Computed values

1. LuTi2Ir2 (I4/mmm): PBEsol formation energy -0.7 eV per atom
2. WPt$_{2}$Co intermetallic (Ama2): optPBE-vdW (remark: doubtful: it includes the strain energy of another functional's geometry) formation energy -0.1 eV per atom
3. Hf$_{2}$SiGeO$_{8}$ (P2/c), superlattice with a 2 + 2 repeat: MACE-MPA-0 (machine-learned potential) formation energy -3.1 eV per atom
4. Mo$_{6}$MgCd intermetallic (P-4m2), superlattice with a 2 + 2 repeat: r²SCAN formation energy 0.3 eV per atom
5. GeInBiSe (P3m1): r2SCAN+D3(BJ) formation energy -0.2 eV per atom
6. TaZrInAl (P4mm): RPA@r2SCAN formation energy -0.2 eV per atom
7. Si$_{2}$Ge$_{2}$N$_{4}$SO (Cm), superlattice with a 1 + 1 repeat: r²SCAN (remark: doubtful: two programs disagree under PBEsol) formation energy -0.9 eV per atom
8. PdAg$_{4}$ intermetallic (Immm): PET-OMAD-S (machine-learned potential) formation energy 0.0 eV per atom